Crystal; Space group; System; Functional; Remark; Result
sinoite (Si2N2O); -; V(O)–V(O) center, charge -2; r²SCAN; such values missed their lab check; "nitrogen 1s initial-state core-level shift (CLS) in binding energy with respect to the pristine crystal, for the one atom with the lower value among 2 inequivalent types 3.5 Å from the center of the defect -1.58 eV; N 1s BE shift vs. defect-free bulk in the initial-state approximation (single atom 3.5 Å from the defect centre, higher-valued of 2 environments at this distance) -1.42 eV; nitrogen 1s initial-state core-level shift (CLS) in binding energy with respect to the pristine crystal, for the one atom with the lower value among 2 inequivalent types 3.7 Å from the center of the defect -1.62 eV; N 1s BE shift vs. defect-free bulk in the initial-state approximation (single atom 3.7 Å from the defect centre, higher-valued of 2 environments at this distance) -1.46 eV; initial-state O 1s core-level shift ΔEB with respect to the perfect crystal for the atom at 3.9 Å from the defect centre -1.20 eV"
AlN; -; Ru(Al), charge +1; r²SCAN; such values missed their lab check; "N 1s binding-energy shift from the defect-free crystal in the initial-state approximation (average of 3 atoms 1.9 Å from the defect center) 1.54 eV; initial-state N 1s core-level shift ΔEB with respect to the perfect crystal for the atom at 2.1 Å from the defect centre 1.29 eV; initial-state N 1s core-level shift ΔEB with respect to the perfect crystal for the atom at 2.8 Å from the defect centre 0.92 eV"
β-Si3N4; #176; P(Si), charge +1; r²SCAN; such values missed their lab check; "N 1s binding-energy shift from the defect-free crystal in the initial-state approximation (average of 4 atoms 1.7 Å from the defect center) 1.50 eV; initial-state N 1s core-level shift ΔEB with respect to the perfect crystal for the atom at 3.1 Å from the defect centre 0.47 eV; initial-state N 1s core-level shift ΔEB with respect to the perfect crystal for the atom at 3.3 Å from the defect centre 0.52 eV; initial-state N 1s core-level shift ΔEB with respect to the perfect crystal for the atom at 3.4 Å from the defect centre 0.49 eV"
GaN; -; P(N)–P(N) center, charge 0; r²SCAN; such values missed their lab check; "initial-state N 1s core-level shift ΔEB with respect to the perfect crystal for the atom at 2.9 Å from the defect centre -0.08 eV; nitrogen 1s initial-state chemical shift in binding energy, referenced to the perfect lattice and averaged over the 4 atoms in the lower-valued of 2 distinct sets lying 4.3 Å from the centre of the defect -0.03 eV; nitrogen 1s initial-state chemical shift in binding energy, referenced to the perfect lattice and averaged over the 2 atoms in the higher-valued of 2 distinct sets lying 4.3 Å from the centre of the defect 0.02 eV; initial-state N 1s core-level shift ΔEB with respect to the perfect crystal for the atom at 4.9 Å from the defect centre -0.05 eV"
cubic BN; #216; B(i), charge +1; r²SCAN; such values missed their lab check; "N 1s binding-energy shift from the defect-free crystal in the initial-state approximation (average of 2 atoms 1.4 Å from the defect center) 0.95 eV; N 1s binding-energy shift from the defect-free crystal in the initial-state approximation (average of 2 atoms 2.3 Å from the defect center) 0.94 eV; N 1s binding-energy shift from the defect-free crystal in the initial-state approximation (average of 2 atoms 2.4 Å from the defect center) 0.69 eV"